First-principles data

compound, system, functional, remark, reacting Ta-N distance at the transition state [Å], reacting N-W distance at the transition state [Å]
bare W(110), "reaction Ta(NtBu)(NMe2)3 → Ta(NtBu)(NMe2)2* + NMe2* (Ta(NtBu)(NMe2)3 = (tert-butylimido)tris(dimethylamido)tantalum) at a full inhibitor layer of butanethiol (bound by BuSH → C4H9* + S* + ½ H2; 2.7 per nm²), less one molecule per cell,, 1.48 nm² cell", r2SCAN+rVV10, "the inhibitors move aside, over an unknown barrier", 2.98, 2.05